DFT results

Within r2SCAN meta-GGA, a (110) slab of GeO4Zr (space group No. 141) (7.1 Å film) is found to have an EA of 3.93 eV.
The (010) surface of Zr2Ti3Si4 (space group P21/c) (13.5 Å film) was studied in r²SCAN+SOC, where its workfunction equals 3.23 eV.
Within r2SCAN meta-GGA, neutral W_Ge in CoGe2Si2W (space group No. 123) (24-atom cell) is found to have a density of electronic states g(E) within roughly 0.4 eV on either side of the Fermi level of 0.321 states/eV per atom.
Neutral Mg_i in Mg2N4SrW (space group No. 31) (32-atom cell, from the pure elements) was studied in PET-OMat-S (machine-learned potential), where its formation energy equals 3.23 eV.
Within HSE06 hybrid DFT, N substituting for C (site 1 of 3) in Zr6C5 (space group C2/m) (1 in 15) is found to have a density of electronic states g(E) within roughly 0.4 eV on either side of the Fermi level of 0.223 states/eV per atom.
Within HSE06 hybrid DFT, In_Al in Al2Cu3Ti (space group No. 194) (1 in 12) (remark: doubtful: it includes the strain energy of another functional's geometry) is found to have a substitutional energy of 0.74 eV.
Within r2SCAN meta-GGA, In4PdSr (space group No. 11) is found to have an a of 4.604 Å, a b of 7.515 Å, a c-axis lattice parameter of 8.870 Å, a ρ of 7.320 g/cm3, an average nearest-neighbor distance ⟨d_NN⟩ of 2.887 Å and an interaxial angle β in the conventional cell of 105.0 deg.
Within DFT (PBEsol), Cd substituting for Ag in PtAgBi6 (space group R-3) (1 in 4) (remark: doubtful) is found to have a density of electronic states g(E) within roughly 0.4 eV on either side of the Fermi level of 0.472 states/eV per atom.
Within HSE06 hybrid DFT, Co_Hf in t-HfO2 (12.5% Co) is found to have an a of 3.586 Å, a c-axis lattice parameter of 5.071 Å, an average of the 4 shortest interatomic distances from the doping site of 1.834 Å and a volumetric strain based on volume per atom of -1.665 %.
Within r²SCAN+D4, H substituting for O in Zn2SiO4 (space group I-42d) (1 in 16) is found to have a substitutional energy of 5.98 eV.
AlB2-type B2Ta was studied in SOGGA, where its density of electronic states g(E) within roughly 0.4 eV on either side of the Fermi level equals 0.323 states/eV per atom.
C3Si2Ti (space group No. 44) was studied in r2SCAN meta-GGA, where its formation energy equals -0.24 eV atom⁻¹.
A (110) slab of Ag5Pt (space group No. 123) (8.0 Å film) was studied in HSE06 hybrid DFT, where its workfunction equals 4.33 eV.
C4CrCuSc4 (space group No. 8) was studied in DFT (PBEsol), where its mean atomic volume equals 13.2 Å^3/atom.
Within PBEsol+U+SOC, neutral Cl_i in Cl4CsFe (space group No. 62) (24-atom cell) is found to have a net spin magnetisation per cell of 18.99 Bohr magnetons, a highest spin magnetic moment among all atomic sites of 4.050 Bohr magnetons and a highest atom-resolved orbital moment m_L in absolute value of 0.041 Bohr magnetons.
Neutral H_i in AlIn3Sb4 (space group No. 2) (32-atom cell) was studied in r²SCAN+SOC, where its density of electronic states g(E) within roughly 0.4 eV on either side of the Fermi level equals 0.488 states/eV per atom.
Within DFT (PBEsol), Sn_Al (site 3 of 3) in Ag4Al5Ca2 (space group No. 69) (1 in 15) is found to have a density of electronic states g(E) within roughly 0.4 eV on either side of the Fermi level of 0.325 states/eV per atom.
A (001) slab of In2IrO6 (space group No. 136) (9.8 Å film) was studied in r²SCAN+D3(BJ), where its EA equals 4.68 eV.
Neutral V_Ge (site 1 of 2) in GePt2Si (space group No. 26) (32-atom cell, from the pure elements) was studied in PET-MAD-S 1.6 (machine-learned potential), where its formation energy equals 1.03 eV.
BaInP (space group No. 129) was studied in r²SCAN+SOC, where its formation energy equals -0.86 eV atom⁻¹.
InSSbTe2 (space group No. 6) was studied in rVV10 (remark: without LO-TO splitting), where its maximum zone-center phonon frequency (no LO-TO splitting) equals 236 cm^-1.
Within HSE06 hybrid DFT, a (110) slab of AgCu5Ni2 (space group No. 25) (8.3 Å film) is found to have a workfunction of 4.65 eV.
Neutral C_i in La2Sb2Y (space group No. 127) (30-atom cell) was studied in r2SCAN meta-GGA, where its maximum atomic displacement in the host lattice equals 0.372 Å.
Neutral Mg_Ca (site 2 of 2) in Ca4MgSe5 (space group No. 166) (30-atom cell, from the pure elements) was studied in DFT (PBEsol), where its formation energy equals 1.73 eV.